First-principles data

crystal & symmetry & system & functional & remark & highest optical phonon frequency at Γ [cm^-1] \\
\hline
BaSr$_{3}$Ni$_{4}$Si$_{4}$ & I4mm, #107 & (100)-plane biaxial strain: +0.75% & PET-OMAD-S (machine-learned potential) & without LO-TO splitting & 359 \\